DFT results

ThB$_2$C in No. 166 by r2SCAN+rVV10 -> volume 12.3 Å³ per atom
Ni2In-type CaH2 in P63/mmc by r²SCAN -> net magnetic moment 0.00 μB per atom
Au(100)|NiO|NiO at −0.4% strain by r2SCAN -> work function 3.98 eV, ordering energy 95.7 meV, film's stress 4.84 N/m, work of separation 0.801 J/m²
Sr2AgO2Cl in R-3m by DD-r2SCANH with spin-orbit coupling -> excess of the least direct gap over the band gap by DD-r2SCANH 0.12 eV
RhAuZn$_2$ in No. 225 by r²SCAN -> formation energy -0.34 eV per atom
K2HfTeO6 in Fm-3m by HSE06 -> calculated band gap 4.45 eV
CsCl-type RuSi in Pm-3m by GGA-PBEsol -> formation energy -0.72 eV per atom [measured: RuSi (phase not stated): formation enthalpy = -67 kJ/mol (298 K)]
TlCu4Ga3Cl16 in C222 by PBE0 -> net magnetic moment 0.00 μB per atom